IrTa3Zr2 (10-10) (P63/mmc), 9.5 Å film by r2SCAN+SOC => E_surf 2.52 J/m2
SnZr2 (0 0 1) (Pnma), 18.2 Å film by r²SCAN => E_surf 1.76 J/m2
CaTaNO2 (I4/mcm), (100) surface, 5.4 Å film by r2SCAN+D3(BJ) => E_surf 1.45 J/m2
AgMg3Sr4 (1 1 0) (P4/mmm), 5.7 Å film by PET-OMAD-S (machine-learned potential) => E_surf 0.37 J/m2
ZrNiB4 (Cmmm), (010) surface, 9.1 Å film by HSE (remark: doubtful: it includes the strain energy of another functional's geometry) => E_surf 2.76 J/m2
Heusler AlCo2Nb (1 1 0), 6.3 Å film by r²SCAN (remark: doubtful: it includes the strain energy of another functional's geometry) => E_surf 2.64 J/m2
BaSr4Zn (P4/mmm), (110) surface, 8.5 Å film by LDA => E_surf 0.68 J/m2
CaGa2LaPd4 (11-20) (P-6m2), 10.9 Å film by HSE (remark: doubtful: it includes the strain energy of another functional's geometry) => E_surf 1.06 J/m2
CoGeMn (10-10) (P63/mmc), 13.9 Å film by GGA-PBEsol => E_surf 2.15 J/m2
NaPRb2 (10-10) (P63/mmc), 9.1 Å film by sX-LDA (remark: doubtful: it includes the strain energy of another functional's geometry) => E_surf 0.40 J/m2
Al3As4Ga2Sb (0 1 0) (Imm2), 8.2 Å film by r2SCAN-L (remark: doubtful: it includes the strain energy of another functional's geometry) => E_surf 0.69 J/m2
ZrIrAs (Imm2), (100) surface, 6.2 Å film by GGA-PBEsol => E_surf 1.85 J/m2
Ag2SrZn (11-20) (R-3m), 6.8 Å film by BEEF-vdW (remark: doubtful: it includes the strain energy of another functional's geometry) => E_surf 0.60 J/m2
Al4AuPdY2 (0 1 0) (Amm2), 8.7 Å film by GGA-PBEsol => E_surf 1.58 J/m2
RuIr3 (Pm-3m), (111) surface, 4.4 Å film by r2SCAN+SOC => E_surf 2.54 J/m2
CrTi5 (1 0 0) (Cmmm), 6.7 Å film by r²SCAN => E_surf 2.17 J/m2
LaO6RuSb (11-20) (P312), 7.9 Å film by r²SCAN => E_surf 1.30 J/m2
C2N2Ti3V (0 1 0) (Cm), 4.5 Å film by HISS (remark: doubtful: it includes the strain energy of another functional's geometry) => E_surf 3.51 J/m2
Sn4Ti7 (10-11) (R-3m), 4.8 Å film by GGA-PBEsol => E_surf 1.67 J/m2
Pt2RuSc3 (10-10) (P-3m1), 11.8 Å film by PET-OMAD-S (machine-learned potential) => E_surf 1.71 J/m2
Ca2Cu3O5 (Cmmm), (100) surface, 3.8 Å film by SevenNet-l3i5 (machine-learned potential) => E_surf 0.98 J/m2
HfTa2Nb2 (R-3m), (11-20) surface, 11.7 Å film by GGA-PBEsol => E_surf 2.28 J/m2
Al5AsNP3 (1 0 0) (Imm2), 5.6 Å film by r²SCAN => E_surf 1.06 J/m2
CoNb2Rh (1 1 0) (P4/mmm), 7.9 Å film by HSE (remark: doubtful: it includes the strain energy of another functional's geometry) => E_surf 2.60 J/m2
Ge2NdRu2 (1 0 0) (I4/mmm), 8.4 Å film by GGA-PBEsol => E_surf 2.08 J/m2
Ti4NbN4 (I4/m), (100) surface, 10.0 Å film by GGA-PBEsol => E_surf 2.52 J/m2
C4Mo2SiZr (11-20) (P3m1), 5.1 Å film by HSE (remark: doubtful: it includes the strain energy of another functional's geometry) => E_surf 2.08 J/m2
AuBa2N (11-20) (R-3m), 10.0 Å film by WC (remark: doubtful: it includes the strain energy of another functional's geometry) => E_surf 0.73 J/m2
Ag4Au (1 1 0) (I4/mmm), 6.1 Å film by r2SCAN+SOC (remark: doubtful: it includes the strain energy of another functional's geometry) => E_surf 1.06 J/m2
Cu2In2Sn (0 0 1) (C2/c), 5.7 Å film by HSEsol (remark: doubtful: it includes the strain energy of another functional's geometry) => E_surf 0.69 J/m2
Hg2Zn3Se3Te2 (R3m), (11-20) surface, 4.2 Å film by r²SCAN => E_surf 0.17 J/m2
ErOs2Si2 (I4/mmm), (100) surface, 4.1 Å film by SevenNet-0 (machine-learned potential) => E_surf 1.63 J/m2